First-principles data

When NaAg(CO$_3$)$_2$ (#139) is calculated with r2SCAN, the computed E$_{gap}$ is 1.2 eV. When CuAuI$_4$ (#15) is calculated with HSE06, the computed E$_{gap}$ is 0.5 eV. When Cs$_2$AsF$_5$ (#107) is calculated with GW (G0W0@r²SCAN), the computed E$_{gap}$ is 8.2 eV. When SiPN3 (C2/m) is calculated with DD-r²SCANH, the computed E$_{gap}$ is 3.8 eV. When K2NaAlP2 (Ibam) is calculated with HSEsol, the computed E$_{gap}$ is 2.4 eV. When Hf$_3$Ni$_3$Bi$_4$ (#220) is calculated with r2SCAN, the computed E$_{gap}$ is 0.7 eV. We ran an optimally tuned hybrid on Li$_3$PS$_4$ (#215) and found that its computed E$_{gap}$ is 5.8 eV. We ran HSE06 on TlCuF$_3$ (#140) and found that its computed E$_{gap}$ is 3.7 eV. We ran HSE06 on CsRbTe (#189) and found that its computed E$_{gap}$ is 2.4 eV. We ran HSE06 on CsInSn$_2$Br$_6$ (#31) and found that its computed E$_{gap}$ is 2.5 eV. We ran HSE06 on LuScN2 (R-3m) and found that its computed E$_{gap}$ is 0.8 eV. When LaTiSbO$_6$ (#149) is calculated with HSE06, the computed E$_{gap}$ is 4.7 eV. We ran HSE06 on PI$_3$Cl$_2$ (#59) and found that its computed E$_{gap}$ is 2.4 eV. We ran HSE06 on Cs$_2$HfO$_3$ (#63) and found that its computed E$_{gap}$ is 5.5 eV. When CuBS (R3m) is calculated with PBE, the computed E$_{gap}$ is 0.3 eV. We ran r²SCAN+rVV10 on HfTaNbO7 (P1) and found that its computed E$_{gap}$ is 2.7 eV.